DFT results

In the lab, HgTe (coloradoite, F-43m) shows a density of 8.07 g/cm³ (natural mineral). Calculations on cinnabar mercury(II) telluride with PBEsol yield a length of lattice vector a of 4.517 Å, a c of 10.17 Å, a density of 9.104 g/cm³ and a mean nearest-neighbour distance of 2.743 Å.